{"formula": "hexagonal KSn2", "sg": "P63/mmc", "case": "r2SCAN-optimized geometry", "xc": "HSE", "ρ₀λ product along a (constant mean free path approximation) [×10⁻¹⁶ Ω m²]": 16.4, "resistivity–mean free path product for transport along c, constant-λ approximation [×10⁻¹⁶ Ω m²]": 18.4, "ρ_0λ from the directionally averaged conductivity in the constant-mean-free-path approximation [×10⁻¹⁶ Ω m²]": 17.0}
{"formula": "hexagonal Nb6Sn6Y", "sg": "P6/mmm", "case": "r2SCAN-optimized geometry", "xc": "GGA-PBEsol", "ρ₀λ product along a (constant mean free path approximation) [×10⁻¹⁶ Ω m²]": 41.2, "resistivity–mean free path product for transport along c, constant-λ approximation [×10⁻¹⁶ Ω m²]": 65.9, "ρ_0λ from the directionally averaged conductivity in the constant-mean-free-path approximation [×10⁻¹⁶ Ω m²]": 47.1}